r2SCAN+rVV10 predicts that GaMgTlS4 (I-4, no. 82) has a formation energy of -0.8 eV/atom.